DFT results

Within scalar-relativistic MP2, the Br–Cd pair (neutral atoms, isolated) (collision: head-on, energy: CM frame, electronic state: lowest found) (remark: not checked against measurements) is found to have a r_min at 1000 eV of 0.662 Å and a r_min at 3000 eV of 0.4694 Å.
(111) cleavage through a layer of substitutional Te on Al sites in Al (aluminium) (Fm-3m, cubic) (Te coverage 3.63 atoms nm⁻² or 1 per 4 primitive 1×1 cells, no net cell charge, cleavage through a 2.30 Å interlayer gap) was studied in r2SCAN meta-GGA (remark: not checked against measurements; the guests' form in the crystal is probably only metastable), where its relaxed cleavage energy (sum over both faces) equals 0.368 J/m^2.
the gas-phase dissociative electron attachment e⁻ + FeOF2 → FeOF + F⁻ was studied in B2GP-PLYP-D3(BJ)//ωB97X-D3(BJ) (remark: not checked against measurements; the double hybrid and the other functionals disagree; spin-contaminated; an electronic state is unsure; a ground state's spin is unsure), where its thermochemical threshold at 0 K equals -1.21 eV.
Within r2SCAN+rVV10, MeOH adsorbed on Si0.5Ge0.5(100)-(2×1), with one Cl on each dimer atom (molecularly adsorbed at 0.82 per nm²) (remark: one random arrangement of the alloy) is found to have a distortion energy of the surface on adsorption of 0.17 eV, an adsorbate contribution to the deformation energy of 0.02 eV, an interaction term of the adsorption energy, with adsorbate and surface in their deformed geometries of -0.53 eV, a nonlocal dispersion contribution to the adsorption energy of -0.21 eV, a ΔZPE of adsorption of 0.06 eV and a highest-frequency harmonic mode of the adsorbate of 3724 cm^-1.
A neutral O atom on N's site in unpassivated clean GaN(10-10) surface (1.32 nm² supercell) was studied in r2SCAN+rVV10 (remark: this method missed its lab check; the dopant has lost some of that site's bonds; the reference has a trapped carrier, so it depends on that one's depth), where its energy change on moving the atom from the sixth layer to the third layer equals -0.66 eV.
intermediate 2 of the aqueous SiF3-NHSiH3 + HF2⁻ reaction (silicon nitride cluster model, Si–N cleavage) (no further explicit waters, etchant at 1 mol/L, associative path; at this point: adduct) was studied in ωB97M-V/SMD//B3LYP-D4, where its Wiberg index of the scissile Si–N bond to the leaving group equals 0.40, its IAO-derived charge of the silicon center equals 2.00 e and its net atomic charge of the leaving N from IAO population analysis equals -0.94 e.
the reaction C5H6* → C5H5* + H* on the Ru(0001) surface was studied in harmonic transition-state theory on rev-vdW-DF2 (remark: this method missed its lab check on barriers), where its 200 °C forward rate constant, log10(k/s⁻¹) equals 11.5, its 300 °C forward rate constant, log10(k/s⁻¹) equals 11.9, its 400 °C forward rate constant, log10(k/s⁻¹) equals 12.1, its base-10 logarithm of the per-site reverse rate constant in s⁻¹ at 300 °C and unit coverages equals 4.4 and its log10 of the reactive sticking coefficient at 300 °C equals 0.0.
Within transition-state theory on ωB97M-V//r2SCAN+rVV10, the ligand transfer F* + SiCl4 → Cl* + SiFCl3, which hands Cl to a top Si atom (originally bonded to 3 N and 1 F) on β-Si3N4(0001) with 6.0 F and 6.0 NH per nm² (1.50 nm² cell) (remark: r2SCAN+rVV10 missed its lab check on barriers) is found to have a log10 of the reaction rate per free site (s⁻¹) from the gas at 1 Torr and 150 °C of -23.2, a log10 of the reaction rate per free site (s⁻¹) from the gas at 1 Torr and 250 °C of -18.6, a log10 of the reaction rate per free site (s⁻¹) from the gas at 1 Torr and 350 °C of -15.4, a log10 of the surface reaction rate constant in s⁻¹ at 150 °C, from the adsorbed state of -16.6, a log10 of the surface reaction rate constant in s⁻¹ at 250 °C, from the adsorbed state of -11.2 and a log10 of the surface reaction rate constant in s⁻¹ at 350 °C, from the adsorbed state of -7.6.